First-principles data

[ωB97X-D3(BJ)] gaseous GeCl(NMe2)2, name: chlorobis(dimethylamido)germanium: zero-point energy = 4.536 eV
[CCSD(T) with measured sublimation enthalpies] reaction Ru(cod)(CO)3(g) + 22 O3(g) → Ru(s) + 8 CO2(g) + 3 CO(g) + 22 O2(g) + 6 H2O(g), cod: 1,5-cyclooctadiene: reaction enthalpy at 298 K = -80.15 eV
[PBE0-D3(BJ)//ωB97X-D3(BJ)] the gas-phase dissociative electron attachment e⁻ + OsOCl3 → OsCl3 + O⁻ (remark: not checked against measurements): thermochemical threshold energy at 0 K = 3.68 eV
[r²SCAN ΔSCF on r²SCAN+rVV10 geometries] SiO₂(101) (α-cristobalite, single SiOH: 4.9 nm⁻²), surface O atom (bonded to Si, and to Ru of the adsorbate; accepting an H bond from O; 0.4 Å below the adsorbate-free surface's top heavy atom) beside the adsorbed product of the step O-H* + RuCp2 → O-Ru(C5H5)* + CpH, coverage 0.61 per nm² (remark: its lab check passed, but had no case like this; the product may have lower forms): core-level O 1s binding energy (from the vacuum level of the adsorbate-free surface, calibrated to one measured line) = 535.81 eV, core-level O 1s binding-energy shift (relative to the substrate's own line) = -2.16 eV, initial-state part of the O 1s shift (relative to the substrate's own line) = -1.29 eV, final-state (screening) part of the O 1s shift (relative to the substrate's own line) = -0.87 eV
[a collision-limit estimate on CCSD(T)//PBE0-D3(BJ)] gas-phase reaction Mo(CO)5(thf) → Mo(CO)4(thf) + CO, thf: tetrahydrofuran (remark: not checked against measurements): log10 of an upper bound on the high-pressure rate constant in s⁻¹ (200 °C) = 3.3, log10 of an upper bound on the high-pressure rate constant in s⁻¹ (300 °C) = 5.9, log10 of an upper bound on the high-pressure rate constant in s⁻¹ (400 °C) = 7.8
[DD-RSH-CAM] zinc-blende GaAs, interstitial Ru (remark: a lower state may be missing; this method missed its lab check on levels): zero phonon line (electron capture at charge +1) = 1.06 eV, relaxation energy (electron capture at charge +1) = 0.22 eV, mean phonon energy (electron capture at charge +1) = 20 meV, lower bound on the Huang Rhys factor (electron capture at charge +1) = 10.7, classical barrier to nonradiative capture (electron capture at charge +1) = 0.83 eV, emission peak if radiative (electron capture at charge +1) = 0.85 eV
[ωB97M-V//r²SCAN+rVV10] YF3(010), reaction Y(hfac)2* + F* + Hhfac(g) → Y(hfac)3* + HF(g) at a top Y atom (originally bonded to 8 F), 1.66 nm² cell (remark: not checked against measurements; a state may be metastable; crowded by its periodic images): reaction energy of the ligand's uptake = 1.41 eV
[HSE06] cuprite Cu₂O, In diffusing interstitially, path: the lowest for long-range travel, charge +1 (remark: a rival form or path lies close; not checked against measurements): lowest principal value of the saddle's elastic dipole less the ground state's orientation average (positive if it expands the crystal) = -9.2 eV, middle principal value of the saddle's elastic dipole less the ground state's orientation average (positive if it expands the crystal) = -8.9 eV, highest principal value of the saddle's elastic dipole less the ground state's orientation average (positive if it expands the crystal) = -3.1 eV
[harmonic transition-state theory on optB88-vdW//rev-vdW-DF2] the reaction Al(C2H5)3* → Al(C2H5)2* + C2H5* on Al-terminated RuAl(100) precovered with 14.9 Al per nm², 1.07 nm² cell (remark: the same calculation in rev-vdW-DF2 missed its lab check on clean surfaces' barriers; the layer is metastable; no saddle, as the path falls straight to the products; may be too fast, as any rise to the separated fragments isn't counted): log10 of the reaction probability per collision from the gas (300 °C) = 0.0
[CCSD(T)//ωB97X-D3(BJ)] gas-phase dissociative electron attachment e⁻ + TiCpF → TiF⁻ + Cp (remark: not checked against measurements): thermochemical threshold energy at 0 K = 3.61 eV
[rev-vdW-DF2//r²SCAN+rVV10] GaN(0001), with three F for every four top Ga atoms, reaction Ga(CH3)* + F* + Al(CH3)3(g) → Ga(CH3)2* + AlF(CH3)2(g) at a top Ga atom (originally bonded to 3 N and 3 F), 1.40 nm² cell (remark: not checked against measurements; a state may be metastable; the polar slab has an unscreened field): reaction energy of the ligand's uptake = 1.28 eV
[harmonic transition-state theory on RPBE//rev-vdW-DF2] RhCl(PF₃)₂(ads) → RhCl(PF₃)(ads) + PF₃(ads) on Rh(111) (remark: it probably has a faster way to split): log10 of the forward rate constant in s⁻¹ (200 °C) = 12.3, log10 of the forward rate constant in s⁻¹ (300 °C) = 12.5, log10 of the forward rate constant in s⁻¹ (400 °C) = 12.6, log10 of the backward rate constant in s⁻¹ (300 °C, per site at unit coverages) = 8.3, log10 of the reaction probability per collision from the gas (300 °C) = 0.0
[HSE06 on r²SCAN geometries] amorphous In-Ga oxide (In:Ga = 1:1), In atom (bonded to 5 O; to 6 O without the defect; 2.58 Å from the defect) at an O vacancy (charge +2; the missing O was bonded to 3 In and 1 Ga; nearest metals In at 2.2 Å, Ga at 2.3 Å, In at 2.5 Å, In at 2.6 Å and Ga at 3.8 Å) (remark: such values missed their lab check, which had only other elements; a learned potential made the glass): quadrupole coupling C_Q of ¹¹⁵In = 279 MHz
[r²SCAN+rVV10] fluorinated β-Ga2O3(010), with 11.6 F per nm², ligand transfer F* + TiCl4 → Cl* + TiFCl3, which hands Cl to a top Ga atom (originally bonded to 3 F and 2 O), 1.37 nm² cell (remark: the saddle may be that of another motion; the surface is metastable, as it has a lower form): Cl-Ga distance at the transition state (a bond that the reaction forms) = 2.23 Å, Ti-F distance at the transition state (a bond that the reaction forms) = 1.95 Å, Ti-Cl distance at the transition state (a bond that the reaction breaks) = 2.59 Å, F-Ga distance at the transition state (a bond that the reaction breaks, shorter of two) = 1.85 Å, F-Ga distance at the transition state (a bond that the reaction breaks, longer of two) = 3.55 Å, lower bound on the transition state's imaginary frequency = 28 cm-1
[B2GP-PLYP-D3(BJ)//ωB97X-D3(BJ)] dissociative ionization of gaseous IrCl₃(OH) by electron impact to give IrCl₃ + OH⁺ + 2 e⁻ (remark: not checked against measurements): thermochemical threshold energy at 0 K = 15.46 eV
[scalar-relativistic r²SCAN] an isolated pair of neutral K and Ir atoms, lowest electronic state found, classical scattering by the repulsive part of the potential, Ir striking K at rest, by laboratory energy (remark: not checked against measurements): nuclear stopping cross section (at 592 eV) = 688 eV Å², nuclear stopping cross section (at 1775 eV) = 1320 eV Å², nuclear stopping cross section (at 5916 eV) = 2460 eV Å², nuclear stopping cross section (at 17749 eV) = 3850 eV Å²